Computed values

Calculations on rhombohedral SnCdMg2S4 (No. 160) with PET-MAD-S 1.6 (machine-learned potential) yield a ΔEf of -1.12 eV per atom.
Calculations on rhombohedral HgCd3S2Se2 (No. 160) with MS-PBEl yield a ΔEf of -0.48 eV per atom.
With HSE06, we obtain for rhombohedral InMgCaNaBr6 (No. 146) a ΔEf of -1.65 eV per atom.
With PET-MAD-S 1.6 (machine-learned potential), we obtain for monoclinic Al3TaZr5C3 (No. 8) a ΔEf of -0.73 eV per atom.
Calculations on LaPtGe2Sn (I4mm) with r2SCAN+rVV10 yield a ΔEf of -0.75 eV per atom.
With PBEsol, we obtain for orthorhombic Pb4S3Te (No. 38) a ΔEf of -0.48 eV per atom.
With LDA, we obtain for Sr2Sn4Te5S (C2/m) a ΔEf of -0.85 eV per atom.
With HSE06, we obtain for tetragonal AuRhMg4 (No. 123) a ΔEf of -0.48 eV per atom.
With SevenNet-0 (machine-learned potential), we obtain for trigonal Y2CN2O2 (No. 164) a ΔEf of -2.23 eV per atom.
With TM, we obtain for orthorhombic AlAgZr2 (No. 25) (remark: doubtful: it includes the strain energy of another functional's geometry) a ΔEf of -0.23 eV per atom.
Calculations on rhombohedral AlPt2La (No. 166) with r2SCAN yield a ΔEf of -1.21 eV per atom.
With PBEsol, we obtain for orthorhombic MgCa2Se3 (No. 71) a ΔEf of -1.76 eV per atom.
With optB86b-vdW, we obtain for cubic Cr8N (No. 225) (remark: doubtful: it includes the strain energy of another functional's geometry) a ΔEf of 0.09 eV per atom.
Calculations on VTaCSe2 (P3m1) with BEEF-vdW yield a ΔEf of -0.70 eV per atom.
Calculations on SrZrO2S (P4mm) with r2SCAN yield a ΔEf of -3.17 eV per atom.
With PBEsol, we obtain for rhombohedral Ga4ZnP4S (No. 160) a ΔEf of -0.48 eV per atom.